Simulation summary

Within r²SCAN, orthorhombic CaPtSn [#62] is found to have a net magnetic moment μ of 0.00 μ_B/atom.
Within r2SCAN+rVV10, trigonal Rh3CuSb2 [#164] is found to have a net magnetic moment μ of 0.00 μ_B/atom.
cubic double perovskite Ba2CaMoO6 was studied in r2SCAN+rVV10, where its net magnetic moment μ equals 0.00 μ_B/atom.
Within r2SCAN+rVV10, CaRh2Si2 [I4/mmm] is found to have a net magnetic moment μ of 0.00 μ_B/atom.
Within r²SCAN, tetragonal AcZnPO [#129] is found to have a net magnetic moment μ of 0.00 μ_B/atom.
Within r²SCAN, trigonal Rb2Al2O(BO3)2 [#149] is found to have a net magnetic moment μ of 0.00 μ_B/atom.
orthorhombic VAlB4 [#47] was studied in r²SCAN, where its net magnetic moment μ equals 0.00 μ_B/atom.
Within r²SCAN, triclinic La2MgSi3O10 [#2] is found to have a net magnetic moment μ of 0.00 μ_B/atom.
B20 PdGa was studied in LDA, where its net magnetic moment μ equals 0.00 μ_B/atom.
Within r2SCAN+rVV10, cubic GaTeCl [#198] is found to have a net magnetic moment μ of 0.00 μ_B/atom.
Within r²SCAN, La5Cu4P4O4Cl2 [I4/mmm] is found to have a net magnetic moment μ of 0.00 μ_B/atom.
LiTi2TaS6 [P-3m1] was studied in r2SCAN+rVV10, where its net magnetic moment μ equals 0.00 μ_B/atom.
Within r²SCAN, rhombohedral Li4PdHg2Cd [#160] is found to have a net magnetic moment μ of 0.00 μ_B/atom.
orthorhombic Ac3Ir [#62] was studied in r²SCAN, where its net magnetic moment μ equals 0.00 μ_B/atom.
monoclinic CsSb2F7 [#5] was studied in PBE0, where its net magnetic moment μ equals 0.00 μ_B/atom.
Within r2SCAN+rVV10, trigonal Hg3TaF6 [#162] is found to have a net magnetic moment μ of 0.00 μ_B/atom.
Within r²SCAN, hexagonal Lu2CSb [#194] is found to have a net magnetic moment μ of 0.00 μ_B/atom.
Within r²SCAN, orthorhombic NiPtS2 [#53] is found to have a net magnetic moment μ of 0.00 μ_B/atom.
Within vdW-DF-cx, AsSeBr [P21/m] is found to have a net magnetic moment μ of 0.00 μ_B/atom.
tetragonal Nb2N (diniobium nitride) [#141] was studied in r²SCAN, where its net magnetic moment μ equals 0.00 μ_B/atom.
Within r²SCAN, cubic V3Re4Si [#229] is found to have a net magnetic moment μ of 0.00 μ_B/atom.
TaMoS4 [Pmm2] was studied in r²SCAN, where its net magnetic moment μ equals 0.00 μ_B/atom.
Within r²SCAN, tetragonal ScHfSb [#139] is found to have a net magnetic moment μ of 0.00 μ_B/atom.
Within r²SCAN, Ta2NbN3 [P-62m] is found to have a net magnetic moment μ of 0.00 μ_B/atom.
Within r²SCAN, cubic La7Lu [#225] is found to have a net magnetic moment μ of 0.00 μ_B/atom.
Within vdW-DF3-opt2, tetragonal ZrSnTe [#129] is found to have a net magnetic moment μ of 0.00 μ_B/atom.
Within r²SCAN, monoclinic PtGeSb [#14] is found to have a net magnetic moment μ of 0.00 μ_B/atom.
tetragonal BaAgSn3 [#107] was studied in r²SCAN, where its net magnetic moment μ equals 0.00 μ_B/atom.
Within r²SCAN, orthorhombic LiGaS2 (lithium thiogallate) [#33] is found to have a net magnetic moment μ of 0.00 μ_B/atom.
monoclinic LaYAs4 [#9] was studied in r2SCAN+rVV10, where its net magnetic moment μ equals 0.00 μ_B/atom.
orthorhombic Li2MgCl4 [#31] was studied in GGA-PBEsol, where its net magnetic moment μ equals 0.00 μ_B/atom.
Within GGA-PBEsol, rhombohedral Ti2Ga6SiC [#166] is found to have a net magnetic moment μ of 0.00 μ_B/atom.